Simulation summary

Calculations on As on Al's site in wurtzite AlN (P63mc) (charge -1, spin 1/2, about Cs symmetry, nucleus: Al with 4 N at 1.89 to 1.90 Å, 2.81 Å from the atom with the most spin, mean of 2 alike) with PBEsol on HSE06 geometries (remark: this charge is never the stable one; the isotropic part lacks core polarization) yield an isotropic ²⁷Al HFCC of 4.60 MHz and a ²⁷Al dipolar hyperfine coupling b (A∥ = a_iso + 2b) of 2.24 MHz.